Calculated properties

Task: estimate the PBE0-D3(BJ)//ωB97X-D3(BJ) result for the gas-phase dissociative ionization e⁻ + SiMe(NH2)2 → SiMe(NH2)⁺ + NH2 + 2 e⁻ (remark: not checked against measurements).
Answer: 0 K thermochemical threshold energy 10.63 eV

Task: estimate the B2GP-PLYP-D3(BJ)//ωB97X-D3(BJ) result for the gas-phase dissociative ionization e⁻ + Ru(O2CH)3 → Ru(O2CH)2⁺ + O2CH + 2 e⁻ (remark: not checked against measurements).
Answer: 0 K thermochemical threshold energy 11.98 eV